Simulation summary

Calculations on Sn<sub>3</sub>Ag<sub>5</sub>PdCo<sub>3</sub> (No. 156) with MACE-MPA-0 (machine-learned potential) (remark: doubtful: the cell and its end members may not have kept one structure) yield an energy relative to the composition-weighted average of Co<sub>4</sub>Ag<sub>5</sub>Sn<sub>3</sub> and Pd<sub>4</sub>Ag<sub>5</sub>Sn<sub>3</sub> in their P3m1 forms of 17.66 meV per atom.